Relaxed structures from a DFT study of interstitial H near the interface of amorphous La2O3 on amorphous SiO2

They can include metastable forms and reference structures, such as a clean host or a free molecule. Learned potentials proposed many of the starting structures, and made any amorphous part.

A periodic cell (HLa72O248Si70, net moment 1 μB), relaxed in HSE06:
391
Lattice="11 11 0 -11 11 0 0 0 26.0342" pbc="T T T"
Si 1.368 3.917 0.048
La -6.16 10.447 0.068
La 4.923 10.444 0.108
O 5.702 8.119 0.246
Si 1.304 14.838 0.152
O -5.337 8.1 0.271
O 0.934 8.215 0.308
O 0.964 19.13 0.329
La -9.695 11.888 0.44
O -3.627 10.816 0.543
La 1.323 11.804 0.496
O 7.4 10.852 0.622
La -2.242 3.037 0.836
O 0.117 3.28 0.848
O 2.718 3.36 0.828
O -1.061 11.404 0.824
La -2.376 13.979 0.762
O 9.954 11.45 0.853
O 2.7 14.354 0.899
La -0.754 17.455 0.876
La -0.66 6.471 0.951
O 0.067 14.223 0.999
O -8.043 10.444 1.063
O 3.029 10.415 1.11
La 2.808 7.148 1.401
La 2.744 17.872 1.37
O -4.967 14.291 1.529
O 6.052 14.31 1.601
O -2.265 15.962 2.115
O -2.15 4.97 2.264
La -3.796 9.066 2.441
O -5.692 10.634 2.422
La 7.29 8.979 2.486
O 5.402 10.557 2.456
O -1.497 19.172 2.534
O 0.944 6.203 2.602
O -1.537 8.297 2.584
O 0.772 16.966 2.614
La -4.469 5.394 2.765
O -9.731 11.911 2.843
O -2.488 13.039 2.849
La -4.569 16.351 2.802
O 4.074 5.806 2.916
O 1.283 11.83 2.935
O 8.644 13.091 2.91
O 4.154 16.72 2.91
La 2.627 4.002 3.287
La -0.96 11.033 3.284
La 10.095 11.103 3.33
O 2.671 19.179 3.33
O 2.725 8.354 3.416
La -7.993 10.495 3.422
La 6.418 12.512 3.434
La -4.727 12.628 3.406
La 2.957 14.752 3.369
La 3.184 10.626 3.494
La -0.959 14.931 3.903
O 6.368 7.514 4.027
O -4.625 7.555 3.973
O 4.155 13.063 4.135
La 0.235 18.555 4.174
La 0.109 7.566 4.277
O 7.955 10.243 4.33
O -3.126 10.32 4.317
La -1.489 3.885 4.412
O -7.364 13.283 4.365
O -4.442 15 4.479
O -4.028 4.233 4.563
O 0.523 20.826 4.745
O 0.931 3.784 4.834
O 1.204 14.584 4.824
La -6.956 7.128 4.934
La 3.954 7.186 4.976
O 0.162 9.809 4.99
O -0.838 12.734 4.958
O -0.768 1.617 5.112
O -0.891 16.62 5.503
La 1.488 1.645 5.603
O 3.473 5.022 5.61
O 3.69 15.911 5.586
O -1.014 5.828 5.732
O -4.779 12.447 5.698
O 6.602 12.601 5.703
La 1.243 12.449 5.795
O -7.906 10.652 5.93
La -3.577 8.58 5.996
O 2.926 10.642 6.013
O 1.732 7.383 6.117
La 7.307 8.553 6.061
O 1.824 18.317 6.067
La -5.865 14.471 6.191
La 5.471 14.532 6.221
La -2.594 12.098 6.289
La 8.597 11.95 6.583
La 1.506 16.074 6.735
La 1.392 5.155 6.783
O -5.707 8.165 6.813
O 5.169 8.175 6.885
La 1.376 20.458 6.979
La 1.192 9.406 7.126
O -2.205 3.167 7.515
O -2.011 8.085 7.611
O 7.292 10.269 7.609
O -3.648 10.398 7.553
La -6.146 10.568 7.6
O -2.316 14.024 7.58
La -2.173 16.474 7.634
O 1.493 2.746 7.683
La 4.778 10.482 7.75
O 10.489 10.723 7.687
O 1.525 13.734 7.696
O -2.33 18.75 7.71
O -0.477 11.278 7.751
La -2.166 5.755 7.92
O -4.78 15.909 8.034
O -4.668 4.974 8.093
O 5.021 13.012 8.246
O -6.022 12.97 8.288
O -0.081 16.153 8.511
O -0.053 5.28 8.691
O 2.725 9.905 8.711
O -8.183 10.007 8.662
O 2.918 16.347 8.803
O 2.951 5.327 8.881
La 4.873 6.727 9.04
La -6.17 6.764 9.031
La 9.219 9.548 9.127
La -1.92 9.985 9.071
La -0.435 13.711 9.107
La -0.462 2.9 9.186
La 7.042 13.925 9.215
La -4.01 13.951 9.236
La -7.854 13.848 9.382
La 3.174 13.913 9.357
O -5.779 9.096 9.793
O 5.149 9.145 9.818
O 8.878 12.357 9.913
O -2.172 12.367 10.044
O -2.372 4.39 10.139
H -0.578 7.882 10.065
O -2.455 15.529 10.078
O 0.145 8.498 10.302
La 1.126 17.021 10.393
La 1.324 5.931 10.529
O -0.12 19.274 10.455
O 1.187 3.594 10.74
O 1.126 14.604 10.684
La -7.954 9.815 10.857
La 2.946 9.815 10.905
O 2.674 12.183 10.909
O -8.271 12.188 10.984
O -4.954 6.5 11.105
O 6.153 6.574 11.107
O 3.157 18.24 11.053
O 3.233 7.245 11.151
O 8.475 9.817 11.399
O -2.467 9.91 11.447
O -4.467 13.444 11.549
O 6.517 13.37 11.518
O -6.843 14.809 11.53
O 4.158 14.772 11.498
La -4.522 8.756 11.636
La 6.39 8.837 11.695
La -2.942 5.365 12.05
La 8.57 12.153 12.117
La -2.935 16.329 12.067
La -2.498 12.171 12.239
O -5.978 10.541 12.383
O 4.885 10.519 12.435
Si -5.61 14.188 12.4
Si 5.393 14.152 12.373
La 1.986 13.563 12.535
La 2.046 2.545 12.608
O -0.35 17.194 12.648
La -0.731 19.692 12.605
O -0.303 6.289 12.663
La -0.838 8.739 12.679
La 4.25 17.063 12.719
La 4.297 6.095 12.808
O 0.023 1.467 12.937
O -9.431 9.639 12.965
O 1.479 9.642 13.022
O 0.007 12.428 13.015
O 6.009 15.425 13.138
O -2.162 3.369 13.213
O 1.955 5.052 13.177
O -2.146 14.382 13.245
O -4.988 15.451 13.181
O 1.947 16.012 13.173
O -2.806 7.605 13.422
O -6.352 13.075 13.377
O 4.622 13.071 13.367
O -2.805 18.595 13.357
Si -6.194 11.463 13.662
Si 4.724 11.472 13.701
Si 0.588 5.618 13.836
O -5.314 7.676 13.847
Si 0.583 16.579 13.821
O 5.702 7.704 13.889
O 9.52 10.689 13.925
O -1.516 10.662 14.024
O -7.637 11.145 14.343
Si -0.388 0.776 14.357
Si -8.933 10.153 14.396
Si 2.01 10.162 14.444
O 3.267 11.201 14.374
Si -0.415 11.757 14.436
Si -3.903 7.725 14.62
Si 7.151 7.744 14.595
O -4.883 11.348 14.639
Si -1.539 3.478 14.683
O -0.236 4.473 14.651
O 6.018 11.312 14.683
Si -1.53 14.482 14.72
O -0.213 15.45 14.692
O 0.971 6.793 14.943
O 0.968 17.796 14.887
O -10.092 11.082 15.094
O -1.027 2.025 15.233
O 0.849 11.039 15.196
O -8.478 8.864 15.286
O 2.534 8.874 15.297
O -1.07 13.017 15.284
O 3.549 6.345 15.429
O -3.704 9.119 15.439
O 7.357 9.148 15.396
O 3.539 17.318 15.401
O -2.692 4.082 15.683
O -3.611 6.56 15.715
Si 2.251 7.356 15.737
O -2.693 15.099 15.69
O -3.556 17.589 15.701
Si 2.248 18.338 15.706
Si -4.306 10.523 15.918
Si 6.696 10.511 15.921
O 5.657 15.714 16.189
O -5.325 15.772 16.209
Si -3.747 5.101 16.368
Si -3.723 16.142 16.37
Si 4.262 5.422 16.618
Si 4.247 16.384 16.584
O -3.187 11.382 16.716
O 7.813 11.423 16.659
O -5.568 10.283 16.901
O 3.144 4.308 16.986
O 5.509 10.209 16.977
O 3.128 15.273 16.959
O 2.11 7.364 17.348
O 2.107 18.336 17.321
O 0.965 2.915 17.732
O 1.004 13.839 17.755
O 4.484 17.388 17.832
O 4.492 6.43 17.862
O -3.393 5.136 17.966
Si 8.295 12.15 18.012
Si -2.704 12.151 18.047
O -3.35 16.172 17.96
O -1.1 1.349 18.096
O -1.095 12.318 18.145
Si 2.386 3.528 18.184
O -3.401 13.604 18.181
O 7.567 13.58 18.212
Si 2.404 14.511 18.187
Si 3.34 7.441 18.412
Si -5.812 9.88 18.436
Si 3.344 18.412 18.38
O -7.066 8.887 18.514
Si 5.2 9.872 18.514
O 3.914 8.919 18.569
O -7.615 13.339 18.611
O 3.438 13.369 18.66
Si -0.245 2.556 18.755
Si -0.222 13.53 18.773
O -1.243 3.824 18.944
Si -2.864 3.932 18.911
O -1.195 14.825 18.899
Si -2.813 14.951 18.876
O -4.456 9.172 19.015
O 6.502 9.137 19.178
O -6.177 11.209 19.282
O 4.843 11.229 19.32
O 7.881 11.311 19.312
O 1.98 4.515 19.41
O -3.151 11.37 19.379
O 1.978 15.522 19.387
O 2.845 6.932 19.833
Si -7.244 12.296 19.784
Si 3.774 12.312 19.83
O 2.865 17.924 19.816
Si -3.391 9.915 19.992
Si 7.615 9.931 20.057
O 0.373 2.159 20.206
O -1.937 9.226 20.209
O 0.374 13.172 20.245
O 9.045 9.208 20.295
O -8.572 11.528 20.291
O 2.435 11.549 20.311
O -3.384 4.059 20.439
O -3.32 15.084 20.401
Si 2.512 5.531 20.543
Si 2.507 16.529 20.531
O -6.601 13.185 20.976
O 3.859 4.843 21.096
Si -9.899 12.011 21.095
Si 1.106 12.015 21.124
O 4.391 13.177 21.055
O 3.83 15.824 21.12
O 0.33 8.211 21.192
O 0.056 10.804 21.195
O 0.341 19.223 21.22
O 0.039 21.814 21.212
Si -0.741 9.414 21.311
O -4.181 10.073 21.38
Si -0.736 20.414 21.365
O 6.887 10.26 21.453
O 1.492 5.94 21.741
O 1.48 16.94 21.723
Si -6.582 14.541 21.846
Si 4.373 14.542 21.915
Si -3.568 3.821 22.023
Si -3.517 14.854 21.978
Si 1.342 7.497 22.238
O 2.863 8.109 22.227
O 2.871 19.092 22.231
O -5.097 14.869 22.329
Si 1.348 18.485 22.253
O 5.857 14.878 22.41
O -9.364 12.567 22.519
O -2.946 13.42 22.5
O 7.975 13.366 22.521
O 1.628 12.552 22.562
O -1.475 9.404 22.737
O -2.861 16.069 22.797
O -1.426 20.387 22.812
O -2.859 4.99 22.86
Si -4.7 10.096 22.873
Si 6.312 10.125 22.921
O -6.255 9.711 23.082
O 4.762 9.702 23.059
O -7.46 14.325 23.188
O 3.469 14.341 23.246
Si -7.127 8.385 23.443
Si 3.872 8.393 23.438
O -4.603 11.575 23.505
O 0.825 7.787 23.736
O 7.172 9.036 23.744
O 6.366 11.557 23.674
O -6.088 7.214 23.807
O 4.899 7.213 23.809
O -3.844 9.052 23.752
Si -8.532 13.208 23.759
Si 2.438 13.183 23.826
O 0.848 18.751 23.76
Si -2.265 8.713 23.935
Si -3.449 12.675 23.863
Si 7.546 12.671 23.935
O -2.034 7.14 24.004
Si -2.255 19.716 23.993
O -2.021 18.141 24.121
Si -2.705 5.692 24.309
Si -2.718 16.676 24.288
O -2.216 11.885 24.578
O 8.799 11.873 24.6
O 1.387 3.038 24.651
O 0.963 10.355 24.737
O -7.954 8.689 24.814
O 3.038 8.699 24.805
O -10.068 10.309 24.777
O -7.648 12.335 24.787
O 3.372 12.337 24.837
O 1.325 13.922 24.769
Si 1.335 8.839 24.925
O -4.063 13.704 24.91
O -4.149 5.975 25.026
O 6.995 13.73 24.985
O -4.17 16.944 24.994
Si 1.344 19.805 24.963
Si -5.503 6.841 25.3
Si 5.502 6.847 25.297
O -1.828 15.854 25.297
O -1.804 4.947 25.371
O -1.823 9.327 25.357
O 9.152 9.337 25.423
La -6.168 14.54 25.703
La 4.862 14.489 25.759
Si -2.185 10.84 25.868
Si 8.826 10.865 25.917
O 1.366 5.494 25.962
O 4.507 5.814 26.024
O 1.286 16.406 25.963
O 4.502 16.769 25.976
